Simulation summary

methylated amorphous SiO₂ as a model for SiOCH, with 2.8 Si–CH₃ nm⁻² and 1.4 OH nm⁻², reaction OH* + CF3COOH → O2CCF3* + H2O, 1.45 nm² cell by HSE06-D3(BJ)//r2SCAN+rVV10 (remark: r2SCAN+rVV10 missed its lab check on barriers; one patch of a glass that a learned potential made; the slab may have a lower form) => barrier height measured from the adsorbed state 1.09 eV, ΔE‡ relative to the separated reactants 0.29 eV
otherwise clean silicon (001)-(2×1) surface, reaction OH* → O* + H* (decomposition of an adsorbed fragment; the group's H moves to a surface Si atom that is two bonds from its site, and its O atom bonds to a surface Si atom that is bonded to its site) at the two atoms of one dimer (Si-OH and Si-H), 2.36 nm² cell by HSE06-D3(BJ)//r2SCAN+rVV10 (remark: r2SCAN+rVV10 missed its lab check on barriers; a spin crossing wasn't calculated; its electronic state is in doubt) => forward barrier from the beginning of the reaction path 1.92 eV, E_a,rev 1.81 eV